Relaxed structures from a DFT study of (CH3)2NNH2 adsorbed on Ir(111) precovered with 1.9 (MeCp) per nm²

They can include metastable forms and reference structures, such as a clean host or a free molecule. Learned potentials proposed many of the starting structures, and made any amorphous part.

A slab (C20H29Ir150N2), relaxed in rev-vdW-DF2 with the first 100 atoms held:
201
Lattice="13.643 0 0 -6.8215 11.8152 0 0 0 27.5" pbc="T T F"
Ir 1.364 0.788 6
Ir 4.093 0.788 6
Ir 6.821 0.788 6
Ir 9.55 0.788 6
Ir 12.279 0.788 6
Ir 0 3.151 6
Ir 2.729 3.151 6
Ir 5.457 3.151 6
Ir 8.186 3.151 6
Ir 10.914 3.151 6
Ir -1.364 5.514 6
Ir 1.364 5.514 6
Ir 4.093 5.514 6
Ir 6.822 5.514 6
Ir 9.55 5.514 6
Ir -2.729 7.877 6
Ir 0 7.877 6
Ir 2.729 7.877 6
Ir 5.457 7.877 6
Ir 8.186 7.877 6
Ir -4.093 10.24 6
Ir -1.364 10.24 6
Ir 1.364 10.24 6
Ir 4.093 10.24 6
Ir 6.822 10.24 6
Ir 0 0 8.228
Ir 2.729 0 8.228
Ir 5.457 0 8.228
Ir 8.186 0 8.228
Ir 10.914 0 8.228
Ir -1.364 2.363 8.228
Ir 1.364 2.363 8.228
Ir 4.093 2.363 8.228
Ir 6.822 2.363 8.228
Ir 9.55 2.363 8.228
Ir -2.729 4.726 8.228
Ir 0 4.726 8.228
Ir 2.729 4.726 8.228
Ir 5.457 4.726 8.228
Ir 8.186 4.726 8.228
Ir -4.093 7.089 8.228
Ir -1.364 7.089 8.228
Ir 1.364 7.089 8.228
Ir 4.093 7.089 8.228
Ir 6.821 7.089 8.228
Ir -5.457 9.452 8.228
Ir -2.729 9.452 8.228
Ir 0 9.452 8.228
Ir 2.729 9.452 8.228
Ir 5.457 9.452 8.228
Ir 0 1.575 10.456
Ir 2.729 1.575 10.456
Ir 5.457 1.575 10.456
Ir 8.186 1.575 10.456
Ir 10.914 1.575 10.456
Ir -1.364 3.938 10.456
Ir 1.364 3.938 10.456
Ir 4.093 3.938 10.456
Ir 6.822 3.938 10.456
Ir 9.55 3.938 10.456
Ir -2.729 6.301 10.456
Ir 0 6.301 10.456
Ir 2.729 6.301 10.456
Ir 5.457 6.301 10.456
Ir 8.186 6.301 10.456
Ir -4.093 8.665 10.456
Ir -1.364 8.665 10.456
Ir 1.364 8.665 10.456
Ir 4.093 8.665 10.456
Ir 6.821 8.665 10.456
Ir -5.457 11.027 10.456
Ir -2.729 11.027 10.456
Ir 0 11.027 10.456
Ir 2.729 11.027 10.456
Ir 5.457 11.027 10.456
Ir 1.364 0.788 12.684
Ir 4.093 0.788 12.684
Ir 6.821 0.788 12.684
Ir 9.55 0.788 12.684
Ir 12.279 0.788 12.684
Ir 0 3.151 12.684
Ir 2.729 3.151 12.684
Ir 5.457 3.151 12.684
Ir 8.186 3.151 12.684
Ir 10.914 3.151 12.684
Ir -1.364 5.514 12.684
Ir 1.364 5.514 12.684
Ir 4.093 5.514 12.684
Ir 6.822 5.514 12.684
Ir 9.55 5.514 12.684
Ir -2.729 7.877 12.684
Ir 0 7.877 12.684
Ir 2.729 7.877 12.684
Ir 5.457 7.877 12.684
Ir 8.186 7.877 12.684
Ir -4.093 10.24 12.684
Ir -1.364 10.24 12.684
Ir 1.364 10.24 12.684
Ir 4.093 10.24 12.684
Ir 6.822 10.24 12.684
Ir 0.003 0.02 14.901
Ir 2.728 0.025 14.905
Ir 8.186 0.008 14.912
Ir -1.35 2.359 14.914
Ir 1.364 2.364 14.912
Ir 4.075 2.359 14.911
Ir 6.831 2.357 14.916
Ir 9.543 2.36 14.912
Ir -2.725 4.741 14.912
Ir 0.006 4.73 14.916
Ir 2.724 4.728 14.917
Ir 5.452 4.742 14.912
Ir 8.187 4.729 14.88
Ir -4.071 7.077 14.907
Ir -1.364 7.09 14.911
Ir 1.364 7.082 14.916
Ir 4.092 7.088 14.913
Ir 6.801 7.079 14.902
Ir -2.71 9.44 14.904
Ir -0.01 9.442 14.912
Ir 2.741 9.441 14.915
Ir 5.439 9.439 14.904
Ir -5.459 9.453 14.9
Ir -1.366 11.812 14.88
Ir 4.098 11.813 14.879
Ir -1.403 3.921 17.038
Ir 4.13 3.913 17.042
Ir -4.123 8.686 17.04
Ir 1.367 8.706 17.038
Ir 6.854 8.679 17.042
Ir -5.461 10.992 17.043
Ir 5.458 1.555 17.067
Ir 10.906 1.555 17.064
Ir 1.363 3.941 17.128
Ir 6.84 3.945 17.065
Ir 9.529 3.943 17.069
Ir 0 6.301 17.127
Ir 2.725 6.302 17.128
Ir 8.181 6.282 17.059
Ir -2.712 11.039 17.059
Ir -0.014 11.044 17.065
Ir 2.742 11.044 17.067
Ir 5.438 11.041 17.063
Ir 8.186 1.575 17.233
Ir -0.033 1.563 17.283
Ir 2.758 1.556 17.314
Ir -2.765 6.286 17.31
Ir 5.483 6.286 17.289
Ir -1.366 8.698 17.285
Ir 4.089 8.705 17.309
C 1.343 3.396 19.181
C -0.467 6.587 19.179
C 3.202 6.566 19.181
C 0.611 1.116 19.321
C 0.161 2.481 19.265
C 2.529 2.489 19.285
C -1.846 6.015 19.28
C 4.585 5.999 19.27
C 5.543 7.07 19.324
C 3.395 8.046 19.281
C -0.667 8.069 19.265
C -2.074 8.363 19.32
C 2.109 1.112 19.369
C -2.828 7.068 19.366
C 4.798 8.37 19.367
N 8.131 1.612 19.501
H 6.169 1.933 19.542
H 7.056 3.286 19.557
H -0.795 2.817 19.672
H 3.472 2.839 19.712
H 9.405 3.288 19.691
H -2.016 5.022 19.704
H 4.769 5.004 19.682
H 0.104 8.727 19.672
H 2.621 8.692 19.703
H 0.29 11.584 19.69
H 0.041 0.303 19.774
H 10.219 1.7 19.766
H 1.335 4.28 19.83
H 2.439 6.119 19.83
H 0.302 6.15 19.828
H 6.53 6.982 19.781
H -2.491 9.263 19.777
H 2.071 11.483 19.769
H 8.829 7.748 19.882
H 6.38 9.752 19.88
H -4.305 10.867 19.882
N 6.987 2.359 20.021
H 4.736 10.421 20.046
H 3.915 0.143 20.057
C 8.018 0.253 20.086
C 9.329 2.263 20.085
H 9.07 5.991 20.052
C 2.825 0.066 20.181
C 9.551 6.972 20.178
C 5.346 9.515 20.176
H 7.962 0.34 21.184
H 9.23 2.276 21.184
H -3.851 7.113 21.249
H 5.346 9.239 21.248
H 2.581 0.202 21.252

A slab (C20H29Ir150N2), relaxed in rev-vdW-DF2 with the first 100 atoms held:
201
Lattice="13.643 0 0 -6.8215 11.8152 0 0 0 27.5" pbc="T T F"
Ir 1.364 0.788 6
Ir 4.093 0.788 6
Ir 6.821 0.788 6
Ir 9.55 0.788 6
Ir 12.279 0.788 6
Ir 0 3.151 6
Ir 2.729 3.151 6
Ir 5.457 3.151 6
Ir 8.186 3.151 6
Ir 10.914 3.151 6
Ir -1.364 5.514 6
Ir 1.364 5.514 6
Ir 4.093 5.514 6
Ir 6.822 5.514 6
Ir 9.55 5.514 6
Ir -2.729 7.877 6
Ir 0 7.877 6
Ir 2.729 7.877 6
Ir 5.457 7.877 6
Ir 8.186 7.877 6
Ir -4.093 10.24 6
Ir -1.364 10.24 6
Ir 1.364 10.24 6
Ir 4.093 10.24 6
Ir 6.822 10.24 6
Ir 0 0 8.228
Ir 2.729 0 8.228
Ir 5.457 0 8.228
Ir 8.186 0 8.228
Ir 10.914 0 8.228
Ir -1.364 2.363 8.228
Ir 1.364 2.363 8.228
Ir 4.093 2.363 8.228
Ir 6.822 2.363 8.228
Ir 9.55 2.363 8.228
Ir -2.729 4.726 8.228
Ir 0 4.726 8.228
Ir 2.729 4.726 8.228
Ir 5.457 4.726 8.228
Ir 8.186 4.726 8.228
Ir -4.093 7.089 8.228
Ir -1.364 7.089 8.228
Ir 1.364 7.089 8.228
Ir 4.093 7.089 8.228
Ir 6.821 7.089 8.228
Ir -5.457 9.452 8.228
Ir -2.729 9.452 8.228
Ir 0 9.452 8.228
Ir 2.729 9.452 8.228
Ir 5.457 9.452 8.228
Ir 0 1.575 10.456
Ir 2.729 1.575 10.456
Ir 5.457 1.575 10.456
Ir 8.186 1.575 10.456
Ir 10.914 1.575 10.456
Ir -1.364 3.938 10.456
Ir 1.364 3.938 10.456
Ir 4.093 3.938 10.456
Ir 6.822 3.938 10.456
Ir 9.55 3.938 10.456
Ir -2.729 6.301 10.456
Ir 0 6.301 10.456
Ir 2.729 6.301 10.456
Ir 5.457 6.301 10.456
Ir 8.186 6.301 10.456
Ir -4.093 8.665 10.456
Ir -1.364 8.665 10.456
Ir 1.364 8.665 10.456
Ir 4.093 8.665 10.456
Ir 6.821 8.665 10.456
Ir -5.457 11.027 10.456
Ir -2.729 11.027 10.456
Ir 0 11.027 10.456
Ir 2.729 11.027 10.456
Ir 5.457 11.027 10.456
Ir 1.364 0.788 12.684
Ir 4.093 0.788 12.684
Ir 6.821 0.788 12.684
Ir 9.55 0.788 12.684
Ir 12.279 0.788 12.684
Ir 0 3.151 12.684
Ir 2.729 3.151 12.684
Ir 5.457 3.151 12.684
Ir 8.186 3.151 12.684
Ir 10.914 3.151 12.684
Ir -1.364 5.514 12.684
Ir 1.364 5.514 12.684
Ir 4.093 5.514 12.684
Ir 6.822 5.514 12.684
Ir 9.55 5.514 12.684
Ir -2.729 7.877 12.684
Ir 0 7.877 12.684
Ir 2.729 7.877 12.684
Ir 5.457 7.877 12.684
Ir 8.186 7.877 12.684
Ir -4.093 10.24 12.684
Ir -1.364 10.24 12.684
Ir 1.364 10.24 12.684
Ir 4.093 10.24 12.684
Ir 6.822 10.24 12.684
Ir 0.002 0.015 14.905
Ir 2.724 0.019 14.904
Ir 8.187 0.022 14.918
Ir -1.349 2.353 14.914
Ir 1.365 2.361 14.909
Ir 4.073 2.361 14.905
Ir 6.816 2.368 14.886
Ir 9.54 2.364 14.906
Ir -2.717 4.747 14.903
Ir 0.011 4.724 14.896
Ir 2.726 4.733 14.928
Ir 5.471 4.729 14.936
Ir 8.181 4.73 14.913
Ir -4.09 7.09 14.91
Ir -1.379 7.079 14.911
Ir 1.389 7.076 14.908
Ir 4.094 7.086 14.911
Ir 6.823 7.081 14.917
Ir -5.447 9.449 14.918
Ir -2.75 9.439 14.901
Ir 0.001 9.446 14.89
Ir 2.753 9.437 14.906
Ir 5.447 9.441 14.912
Ir -1.371 11.811 14.874
Ir 4.099 11.812 14.88
Ir 5.432 1.542 17.043
Ir 4.117 3.912 17.043
Ir 9.59 3.923 17.034
Ir -1.331 8.696 17.044
Ir 1.332 8.684 17.04
Ir 6.819 8.705 17.038
Ir -5.459 11.018 17.044
Ir 10.903 1.556 17.067
Ir -1.377 3.949 17.051
Ir 1.349 3.947 17.139
Ir 6.828 3.912 17.143
Ir 0.004 6.293 17.055
Ir 5.465 6.303 17.132
Ir 8.191 6.296 17.137
Ir -2.705 11.035 17.059
Ir -0.002 11.015 17.065
Ir 2.729 11.046 17.065
Ir 5.427 11.043 17.068
Ir 8.178 1.563 17.169
Ir -0.047 1.562 17.313
Ir 2.74 1.557 17.302
Ir -2.69 6.289 17.321
Ir 2.709 6.308 17.287
Ir -4.095 8.699 17.275
Ir 4.093 8.714 17.318
C 1.359 3.388 19.19
N 7.191 3.463 19.209
C 4.991 6.58 19.182
C 8.673 6.607 19.187
C 2.071 1.096 19.329
N 7.829 2.108 19.348
C 0.168 2.49 19.284
C 2.535 2.458 19.278
C 3.606 6.018 19.264
C 10.061 6.047 19.294
C 2.65 7.092 19.324
C 4.803 8.061 19.283
C 8.866 8.094 19.26
C -3.37 8.397 19.309
C 0.573 1.109 19.371
C -2.609 7.109 19.363
C 3.4 8.389 19.371
H 5.923 1.211 19.512
H 9.766 2.897 19.599
H 7.849 4.161 19.58
H 3.489 2.779 19.702
H -0.78 2.853 19.69
H 3.423 5.027 19.678
H 10.255 5.069 19.741
H 5.579 8.705 19.704
H 8.094 8.747 19.672
H -2.953 9.305 19.75
H 2.631 0.275 19.782
H 6.329 3.474 19.773
H 1.359 4.274 19.84
H 5.749 6.134 19.843
H 1.663 7.006 19.783
H 7.911 6.203 19.875
H -0.619 7.793 19.864
H 1.842 9.804 19.873
H 6.907 10.87 19.851
H 7.29 0.208 20.044
H -0.862 6.036 20.043
H 12.387 0.201 20.068
C 6.88 1.226 20.062
C 9.072 2.233 20.139
H 3.5 10.426 20.075
C 13.474 0.076 20.176
H 9.531 1.237 20.186
C -1.34 7.019 20.169
C 2.863 9.536 20.186
H 6.744 1.575 21.104
H 0.098 0.178 21.245
H 8.85 2.605 21.156
H -1.575 7.164 21.241
H 2.839 9.247 21.255

A slab (C20H29Ir150N2), relaxed in rev-vdW-DF2 with the first 100 atoms held:
201
Lattice="13.643 0 0 -6.8215 11.8152 0 0 0 27.5" pbc="T T F"
Ir 1.364 0.788 6
Ir 4.093 0.788 6
Ir 6.821 0.788 6
Ir 9.55 0.788 6
Ir 12.279 0.788 6
Ir 0 3.151 6
Ir 2.729 3.151 6
Ir 5.457 3.151 6
Ir 8.186 3.151 6
Ir 10.914 3.151 6
Ir -1.364 5.514 6
Ir 1.364 5.514 6
Ir 4.093 5.514 6
Ir 6.822 5.514 6
Ir 9.55 5.514 6
Ir -2.729 7.877 6
Ir 0 7.877 6
Ir 2.729 7.877 6
Ir 5.457 7.877 6
Ir 8.186 7.877 6
Ir -4.093 10.24 6
Ir -1.364 10.24 6
Ir 1.364 10.24 6
Ir 4.093 10.24 6
Ir 6.822 10.24 6
Ir 0 0 8.228
Ir 2.729 0 8.228
Ir 5.457 0 8.228
Ir 8.186 0 8.228
Ir 10.914 0 8.228
Ir -1.364 2.363 8.228
Ir 1.364 2.363 8.228
Ir 4.093 2.363 8.228
Ir 6.822 2.363 8.228
Ir 9.55 2.363 8.228
Ir -2.729 4.726 8.228
Ir 0 4.726 8.228
Ir 2.729 4.726 8.228
Ir 5.457 4.726 8.228
Ir 8.186 4.726 8.228
Ir -4.093 7.089 8.228
Ir -1.364 7.089 8.228
Ir 1.364 7.089 8.228
Ir 4.093 7.089 8.228
Ir 6.821 7.089 8.228
Ir -5.457 9.452 8.228
Ir -2.729 9.452 8.228
Ir 0 9.452 8.228
Ir 2.729 9.452 8.228
Ir 5.457 9.452 8.228
Ir 0 1.575 10.456
Ir 2.729 1.575 10.456
Ir 5.457 1.575 10.456
Ir 8.186 1.575 10.456
Ir 10.914 1.575 10.456
Ir -1.364 3.938 10.456
Ir 1.364 3.938 10.456
Ir 4.093 3.938 10.456
Ir 6.822 3.938 10.456
Ir 9.55 3.938 10.456
Ir -2.729 6.301 10.456
Ir 0 6.301 10.456
Ir 2.729 6.301 10.456
Ir 5.457 6.301 10.456
Ir 8.186 6.301 10.456
Ir -4.093 8.665 10.456
Ir -1.364 8.665 10.456
Ir 1.364 8.665 10.456
Ir 4.093 8.665 10.456
Ir 6.821 8.665 10.456
Ir -5.457 11.027 10.456
Ir -2.729 11.027 10.456
Ir 0 11.027 10.456
Ir 2.729 11.027 10.456
Ir 5.457 11.027 10.456
Ir 1.364 0.788 12.684
Ir 4.093 0.788 12.684
Ir 6.821 0.788 12.684
Ir 9.55 0.788 12.684
Ir 12.279 0.788 12.684
Ir 0 3.151 12.684
Ir 2.729 3.151 12.684
Ir 5.457 3.151 12.684
Ir 8.186 3.151 12.684
Ir 10.914 3.151 12.684
Ir -1.364 5.514 12.684
Ir 1.364 5.514 12.684
Ir 4.093 5.514 12.684
Ir 6.822 5.514 12.684
Ir 9.55 5.514 12.684
Ir -2.729 7.877 12.684
Ir 0 7.877 12.684
Ir 2.729 7.877 12.684
Ir 5.457 7.877 12.684
Ir 8.186 7.877 12.684
Ir -4.093 10.24 12.684
Ir -1.364 10.24 12.684
Ir 1.364 10.24 12.684
Ir 4.093 10.24 12.684
Ir 6.822 10.24 12.684
Ir 2.731 0.004 14.928
Ir 8.187 0.021 14.929
Ir 13.64 -0.001 14.927
Ir -1.349 2.355 14.895
Ir 1.368 2.362 14.911
Ir 4.065 2.35 14.9
Ir 6.813 2.36 14.886
Ir 9.545 2.354 14.901
Ir -2.719 4.735 14.878
Ir 0.022 4.72 14.913
Ir 2.719 4.714 14.903
Ir 5.468 4.719 14.927
Ir 8.181 4.725 14.897
Ir -4.091 7.117 14.906
Ir -1.365 7.112 14.907
Ir 1.369 7.088 14.879
Ir 4.095 7.103 14.912
Ir 6.827 7.102 14.899
Ir -0.009 9.446 14.903
Ir 2.75 9.447 14.909
Ir 8.189 9.442 14.934
Ir -2.731 9.45 14.912
Ir 5.458 9.456 14.912
Ir -1.378 11.805 14.89
Ir 4.12 11.803 14.91
Ir 5.44 1.56 17.041
Ir -1.396 3.957 17.047
Ir 4.112 3.951 17.047
Ir -2.726 6.266 17.038
Ir -5.454 11.021 17.033
Ir 0.033 11.038 17.047
Ir 2.707 11.048 17.048
Ir -0.025 1.59 17.131
Ir 10.912 1.596 17.061
Ir 6.816 3.934 17.138
Ir 9.589 3.957 17.05
Ir 0.019 6.313 17.064
Ir 2.709 6.312 17.066
Ir 5.453 6.273 17.059
Ir 8.179 6.287 17.067
Ir 1.361 8.646 17.057
Ir 6.818 8.634 17.139
Ir -2.715 11.034 17.138
Ir 8.178 1.582 17.165
Ir 2.74 1.585 17.296
Ir 1.354 3.988 17.311
Ir -4.1 8.632 17.317
Ir 4.048 8.64 17.313
Ir -1.322 8.652 17.281
Ir 5.437 11.043 17.287
C 0.447 1.868 19.183
N 7.208 3.532 19.204
C 6.323 8.923 19.186
C -2.694 10.462 19.188
C 1.832 1.303 19.267
C 2.786 2.38 19.328
C 0.636 3.347 19.281
C -1.909 8.198 19.317
C 4.945 8.353 19.285
C -3.862 9.524 19.288
C -1.493 9.572 19.265
C 6.126 10.405 19.262
C 4.718 10.701 19.317
N 7.839 2.183 19.367
C 2.036 3.677 19.373
C -3.404 8.156 19.364
C 3.964 9.406 19.367
H 5.948 1.262 19.49
H 7.894 4.242 19.496
H 9.765 2.999 19.636
H 2.023 0.317 19.691
H -0.15 3.993 19.68
H 4.775 7.355 19.696
H -4.802 9.845 19.741
H -0.536 9.926 19.653
H 6.888 11.058 19.688
H -0.327 1.426 19.826
H 3.767 2.294 19.802
H 6.372 3.59 19.802
H -1.317 7.392 19.756
H 7.082 8.487 19.846
H 1.958 10.054 19.849
H -2.7 11.342 19.847
H 4.309 11.601 19.779
H 3.582 5.114 19.857
H 10.005 6.089 19.93
H 8.495 7.024 19.995
H 7.314 0.304 20.113
C 6.883 1.312 20.077
H 1.922 5.715 20.075
H 2.234 8.312 20.062
H 9.54 1.333 20.228
C 9.074 2.324 20.167
C 2.568 4.83 20.181
C -4.065 7.073 20.179
C 2.696 9.303 20.173
H 6.7 1.69 21.101
H 8.838 2.7 21.18
H 2.923 9.47 21.243
H 2.605 4.547 21.25
H -3.895 7.267 21.255

A slab (C20H29Ir150N2), relaxed in rev-vdW-DF2 with the first 100 atoms held:
201
Lattice="13.643 0 0 -6.8215 11.8152 0 0 0 27.5" pbc="T T F"
Ir 1.364 0.788 6
Ir 4.093 0.788 6
Ir 6.821 0.788 6
Ir 9.55 0.788 6
Ir 12.279 0.788 6
Ir 0 3.151 6
Ir 2.729 3.151 6
Ir 5.457 3.151 6
Ir 8.186 3.151 6
Ir 10.914 3.151 6
Ir -1.364 5.514 6
Ir 1.364 5.514 6
Ir 4.093 5.514 6
Ir 6.822 5.514 6
Ir 9.55 5.514 6
Ir -2.729 7.877 6
Ir 0 7.877 6
Ir 2.729 7.877 6
Ir 5.457 7.877 6
Ir 8.186 7.877 6
Ir -4.093 10.24 6
Ir -1.364 10.24 6
Ir 1.364 10.24 6
Ir 4.093 10.24 6
Ir 6.822 10.24 6
Ir 0 0 8.228
Ir 2.729 0 8.228
Ir 5.457 0 8.228
Ir 8.186 0 8.228
Ir 10.914 0 8.228
Ir -1.364 2.363 8.228
Ir 1.364 2.363 8.228
Ir 4.093 2.363 8.228
Ir 6.822 2.363 8.228
Ir 9.55 2.363 8.228
Ir -2.729 4.726 8.228
Ir 0 4.726 8.228
Ir 2.729 4.726 8.228
Ir 5.457 4.726 8.228
Ir 8.186 4.726 8.228
Ir -4.093 7.089 8.228
Ir -1.364 7.089 8.228
Ir 1.364 7.089 8.228
Ir 4.093 7.089 8.228
Ir 6.821 7.089 8.228
Ir -5.457 9.452 8.228
Ir -2.729 9.452 8.228
Ir 0 9.452 8.228
Ir 2.729 9.452 8.228
Ir 5.457 9.452 8.228
Ir 0 1.575 10.456
Ir 2.729 1.575 10.456
Ir 5.457 1.575 10.456
Ir 8.186 1.575 10.456
Ir 10.914 1.575 10.456
Ir -1.364 3.938 10.456
Ir 1.364 3.938 10.456
Ir 4.093 3.938 10.456
Ir 6.822 3.938 10.456
Ir 9.55 3.938 10.456
Ir -2.729 6.301 10.456
Ir 0 6.301 10.456
Ir 2.729 6.301 10.456
Ir 5.457 6.301 10.456
Ir 8.186 6.301 10.456
Ir -4.093 8.665 10.456
Ir -1.364 8.665 10.456
Ir 1.364 8.665 10.456
Ir 4.093 8.665 10.456
Ir 6.821 8.665 10.456
Ir -5.457 11.027 10.456
Ir -2.729 11.027 10.456
Ir 0 11.027 10.456
Ir 2.729 11.027 10.456
Ir 5.457 11.027 10.456
Ir 1.364 0.788 12.684
Ir 4.093 0.788 12.684
Ir 6.821 0.788 12.684
Ir 9.55 0.788 12.684
Ir 12.279 0.788 12.684
Ir 0 3.151 12.684
Ir 2.729 3.151 12.684
Ir 5.457 3.151 12.684
Ir 8.186 3.151 12.684
Ir 10.914 3.151 12.684
Ir -1.364 5.514 12.684
Ir 1.364 5.514 12.684
Ir 4.093 5.514 12.684
Ir 6.822 5.514 12.684
Ir 9.55 5.514 12.684
Ir -2.729 7.877 12.684
Ir 0 7.877 12.684
Ir 2.729 7.877 12.684
Ir 5.457 7.877 12.684
Ir 8.186 7.877 12.684
Ir -4.093 10.24 12.684
Ir -1.364 10.24 12.684
Ir 1.364 10.24 12.684
Ir 4.093 10.24 12.684
Ir 6.822 10.24 12.684
Ir 5.455 0.001 14.899
Ir -1.365 2.371 14.914
Ir 1.367 2.36 14.882
Ir 4.094 2.385 14.903
Ir 6.821 2.385 14.902
Ir 9.551 2.36 14.881
Ir -2.721 4.722 14.915
Ir -0.006 4.723 14.906
Ir 2.742 4.718 14.919
Ir 5.457 4.726 14.912
Ir 8.17 4.723 14.909
Ir -4.098 7.107 14.915
Ir -1.364 7.09 14.882
Ir 1.365 7.101 14.915
Ir 4.098 7.092 14.916
Ir 6.817 7.092 14.918
Ir -2.751 9.441 14.903
Ir 0.02 9.441 14.903
Ir 5.456 9.445 14.919
Ir 2.728 9.451 14.911
Ir 8.184 9.453 14.913
Ir -6.812 11.805 14.915
Ir -4.11 11.802 14.9
Ir 1.386 11.803 14.907
Ir 4.082 11.802 14.91
Ir 5.46 1.539 17.042
Ir 2.698 6.278 17.04
Ir 8.224 6.283 17.042
Ir -2.7 11.048 17.042
Ir -0.035 11.042 17.04
Ir 5.451 11.068 17.039
Ir 0.008 1.587 17.071
Ir 2.707 1.583 17.062
Ir 8.202 1.589 17.058
Ir 10.9 1.586 17.073
Ir 1.358 3.92 17.069
Ir 9.551 3.922 17.067
Ir -2.718 6.308 17.07
Ir -0.019 6.304 17.071
Ir 5.451 6.303 17.129
Ir -1.367 8.645 17.058
Ir 4.093 8.664 17.127
Ir 6.819 8.662 17.13
Ir -1.365 3.945 17.215
Ir 4.059 3.917 17.312
Ir 6.849 3.924 17.282
Ir -4.061 8.65 17.314
Ir 1.333 8.648 17.285
Ir -5.466 11.062 17.281
Ir 2.722 11.065 17.309
C 5.459 5.753 19.181
C 3.612 8.925 19.179
C 7.288 8.949 19.182
C 6.223 3.484 19.32
C 4.284 4.83 19.285
C 6.653 4.855 19.264
C 2.23 8.355 19.265
C 8.671 8.386 19.286
C 1.269 9.424 19.321
C 3.416 10.404 19.281
C 7.478 10.432 19.265
C -4.76 10.736 19.32
C 4.727 3.459 19.366
N -1.648 3.762 19.374
C -3.998 9.448 19.366
C 2.012 10.726 19.365
H 11.916 2.74 19.494
H 1.056 3.945 19.514
H 11.046 4.146 19.501
H -0.305 6.119 19.542
H 3.337 5.166 19.713
H 7.608 5.204 19.661
H 2.048 7.356 19.668
H 8.85 7.395 19.71
H 4.189 11.052 19.702
H 6.703 11.089 19.665
H 6.806 2.68 19.774
H 5.456 6.637 19.832
H 4.376 8.478 19.828
H 6.522 8.509 19.833
H 0.282 9.335 19.778
H -4.347 11.64 19.772
H 7.252 0.293 19.878
H 4.403 1.389 19.892
H -2.027 10.168 19.885
H 8.896 0.959 20.05
H 2.949 2.405 20.008
H -2.222 8.404 20.018
C 8.285 0.054 20.177
C 4.035 2.389 20.169
C -2.728 9.368 20.17
H 0.398 2.559 20.442
C 0.484 3.656 20.433
N -0.835 4.259 20.462
C -0.8 5.71 20.458
H -1.825 6.109 20.491
H 4.239 2.548 21.246
H -2.965 9.479 21.245
H 1.459 11.591 21.247
H 1.031 3.987 21.327
H -0.254 6.041 21.352
